harmonic transition-state theory on rev-vdW-DF2 run on SiBr2I2(ads) → SiBrI2(ads) + Br(ads) on C54-TiSi2(131) (Si/Ti termination, a < b < c) (remark: this method missed its lab check on barriers; it probably has a faster way to split; an earlier saddle may be higher; a reactant or product has no intact minimum) finished: log10(k_rev/s⁻¹) at 300 °C, per site at unit coverages = 0.5
harmonic transition-state theory on RPBE//rev-vdW-DF2 run on elementary step N2H4* → NH2NH* + H* on CH2CHCH2-covered Ir(111) with 2.9 preadsorbed CH2CHCH2 per nm², A = 1.03 nm² (remark: the layer rearranges into a higher form than its reference, and a lower one may exist) finished: log10(k_rev/s⁻¹) at 300 °C, per site at unit coverages = 7.0
harmonic transition-state theory on RPBE//rev-vdW-DF2 run on elementary step RhCl(PF3)2* + * → Rh(PF3)2* + Cl* on Rh(100) (remark: a ligand is bound by another atom than usual; it probably has a faster way to split) finished: log10(k_rev/s⁻¹) at 300 °C, per site at unit coverages = 11.0
harmonic transition-state theory on RPBE//rev-vdW-DF2 run on reaction H2* → 2 H* on Mo(321) precovered with 1.8 PhEt per nm², 1.67 nm² cell, PhEt: ethylbenzene finished: log10(k_rev/s⁻¹) at 300 °C, per site at unit coverages = 6.8, log10 of the reactive sticking coefficient at 300 °C, neglecting site blocking by the layer = -1.9
harmonic transition-state theory on optB88-vdW//rev-vdW-DF2 run on HCHO* → HCO* + H* on Al/Cu-terminated θ-CuAl2(101) (remark: the same calculation in rev-vdW-DF2 missed its lab check on barriers; the surface itself rearranges) finished: log10(k_rev/s⁻¹) at 300 °C, per site at unit coverages = 8.4
harmonic transition-state theory on r²SCAN+rVV10//rev-vdW-DF2 run on the reaction SiHC(CH3)(NCH3)2* → Me-amd* + SiH* on Co(0001), Me-amd: N,N'-dimethylacetamidinate (remark: the same calculation in rev-vdW-DF2 missed its lab check on barriers; the saddle has no imaginary mode on a rigid slab; its magnetic state may differ from rev-vdW-DF2's) finished: log10(k_rev/s⁻¹) at 300 °C, per site at unit coverages = -3.1
harmonic transition-state theory on r²SCAN+rVV10//rev-vdW-DF2 run on SiCl3CH3* dissociation to SiCl2CH3* + Cl* on the Ti5Si3(0001) surface exposing both Si and Ti (remark: the same calculation in rev-vdW-DF2 missed its lab check on barriers; run without spin, with rev-vdW-DF2's change with spin added; the program warned about an electronic state; no saddle was found on the path) finished: log10(k_rev/s⁻¹) at 300 °C, per site at unit coverages = -17.0, log10 of the reaction probability per gas-surface collision at 300 °C = 0.0
harmonic transition-state theory on optB88-vdW//rev-vdW-DF2 run on Ru(cyclohexa-1,3-diene)(CO)2_ads → Ru(CO)2_ads + cyclohexa-1,3-diene_ads on the (0001) facet of ruthenium, chd: 1,3-cyclohexadiene (remark: the same calculation in rev-vdW-DF2 missed its lab check on barriers; a ligand is bound by another atom than usual; DFT didn't follow the whole path; the saddle is mainly another motion than the bond's breaking) finished: log10(k_rev/s⁻¹) at 300 °C, per site at unit coverages = 2.9
harmonic transition-state theory on rev-vdW-DF2 run on elementary step NH3(ads) + Cl(ads) → NH2(ads) + HCl(ads) on η2-CuAl(001) (Al/Cu termination, axes b < c < a) (remark: this method missed its lab check on barriers) finished: log10(k_rev/s⁻¹) at 300 °C, per site at unit coverages = 8.5
harmonic transition-state theory on rev-vdW-DF2 run on the reaction CH3C(C)NCCHN* → CH3C(C)NC* + HCN* on Al/Co-terminated CoAl(110) precovered with 14.3 Al per nm², 0.91 nm² cell (remark: this method missed its lab check on clean surfaces' barriers; the barrier may be too high, as the path starts above the reactants' lowest state; the surface itself rearranges; the barrier may be too low, as DFT didn't follow the whole path) finished: log10(k_rev/s⁻¹) at 300 °C, per site at unit coverages = 3.6
harmonic transition-state theory on RPBE//rev-vdW-DF2 run on H loss from Si3H8* to form SiH3SiH2SiH2* and H* on the Si-terminated (112) facet of tetragonal-phase WSi2 already carrying 14.5 Si adatoms per nm², A = 1.24 nm² (remark: the surface itself rearranges; an adsorbed state may be short-lived; the barrier may be far too high, as the path may not begin at the reactant's lowest pose; the search may have missed a lower arrangement of the layer) finished: log10(k_rev/s⁻¹) at 300 °C, per site at unit coverages = -1.5
harmonic transition-state theory on RPBE//rev-vdW-DF2 run on SiH3CH3* scission to SiH2CH3* + H* on Si-terminated IrSi (011) (axis convention b < a < c) precovered by 7.6 Si nm⁻², A = 1.57 nm² finished: log10(k_rev/s⁻¹) at 300 °C, per site at unit coverages = 2.3, log10 of the reaction probability per gas-surface collision at 300 °C = -8.2